HfO2 (amorphous, 6.7 surface F per nm²), reaction [C4H9S]* + Ru(tmm)(CO)3 → [C4H9S]Ru(tmm)(CO)2* + CO (Ru(tmm)(CO)3 = tricarbonyl(trimethylenemethane)ruthenium) at a full inhibitor layer of butanethiol (bound by BuSH + F* → C4H9S* + HF; 4.2 per nm²), 1.19 nm² supercell
functional: ωB97M-V//r2SCAN+rVV10
remark: not checked against measurements; an unconfirmed saddle; one patch of a glass that a learned potential made; the slab has a lower form
energy of the transition state with respect to the separated reactants: 1.37 eV
activation energy E_a referenced to the adsorbed state: 2.13 eV